PET-OMAD-S (machine-learned potential) predicts that Cu2PbSnTe4 in I-4 has an atomic volume of 32.0 Å3/atom. rev-vdW-DF2 predicts that PbBeSSe in P$\bar{6}$m2 has an atomic volume of 24.6 Å3/atom.